Within r2SCAN+U, CaVF₄ (C2/c) is found to have a mean Bader basin volume (Ca) of 11.4 Å³, a mean Bader basin volume (V) of 10.9 Å³ and a mean Bader basin volume (F) of 13.5 Å³.

Cr₆AlSn (R3̄) was studied in r²SCAN, where its mean Bader basin volume (Cr) equals 14.6 Å³, its mean Bader basin volume (Al) equals 15.0 Å³ and its mean Bader basin volume (Sn) equals 22.9 Å³.

Within r2SCAN+U, SrW₄O₁₂ (Im3̄m) is found to have a mean Bader basin volume (Sr) of 14.5 Å³, a mean Bader basin volume (W) of 9.0 Å³ and a mean Bader basin volume (O) of 14.1 Å³.

Mg₂PdSi (P6₃/mmc) was studied in r²SCAN, where its mean Bader basin volume (Mg) equals 6.5 Å³, its mean Bader basin volume (Pd) equals 32.2 Å³ and its mean Bader basin volume (Si) equals 23.2 Å³.

Within r²SCAN, BaSrAg4 (Immm) is found to have a mean Bader basin volume (Ba) of 28.1 Å³, a mean Bader basin volume (Sr) of 21.4 Å³ and a mean Bader basin volume (Ag) of 30.0 Å³.

HfNiRuGa (F4̄3m) was studied in r²SCAN, where its mean Bader basin volume (Hf) equals 12.4 Å³, its mean Bader basin volume (Ni) equals 13.7 Å³, its mean Bader basin volume (Ru) equals 18.8 Å³ and its mean Bader basin volume (Ga) equals 13.3 Å³.

RaNb₂Xe₅F₂₂ (Fmmm) was studied in r²SCAN, where its mean Bader basin volume (Ra) equals 26.2 Å³, its mean Bader basin volume (Nb) equals 8.5 Å³, its mean Bader basin volume (Xe) equals 34.5 Å³ and its mean Bader basin volume (F) equals 16.4 Å³.

Within r²SCAN, Y₅BS₄ (I4/m) is found to have a mean Bader basin volume (Y) of 15.2 Å³, a mean Bader basin volume (B) of 25.6 Å³ and a mean Bader basin volume (S) of 27.0 Å³.

Within r²SCAN, Er₂AlSi₂ (Immm) is found to have a mean Bader basin volume (Er) of 16.6 Å³, a mean Bader basin volume (Al) of 14.3 Å³ and a mean Bader basin volume (Si) of 25.4 Å³.

Within r²SCAN, La₅O₄(TeO₃)₂I₃ (C2/m) is found to have a mean Bader basin volume (La) of 19.3 Å³, a mean Bader basin volume (Te) of 20.2 Å³, a mean Bader basin volume (I) of 45.7 Å³ and a mean Bader basin volume (O) of 14.8 Å³.

LiNb(PO₄)₂ (C2/m) was studied in r²SCAN, where its mean Bader basin volume (Li) equals 4.0 Å³, its mean Bader basin volume (Nb) equals 8.8 Å³, its mean Bader basin volume (P) equals 2.8 Å³ and its mean Bader basin volume (O) equals 17.4 Å³.

Within r²SCAN, Sr₂NiPd₄Ge₃ (P4̄m2) is found to have a mean Bader basin volume (Sr) of 17.9 Å³, a mean Bader basin volume (Ni) of 15.3 Å³, a mean Bader basin volume (Pd) of 21.3 Å³ and a mean Bader basin volume (Ge) of 18.7 Å³.